* cubic diamond (carbon), Al–vacancy pair (Al_C–Va_C), charge 0, spin 1/2, about Cs symmetry, nucleus: C with 4 C at 1.54 to 1.56 Å, 2.46 Å from the atom with the most spin: hybrid DFT (HSE06) isotropic ¹³C hyperfine coupling constant 12.8 MHz, b(¹³C) (where A∥ = a + 2b) 2.94 MHz, Voronoi atomic spin population ρ 0.020 electrons, site-projected net spin of s character (PAW sphere) 0.002 electrons, site-projected net spin of p character (PAW sphere) 0.014 electrons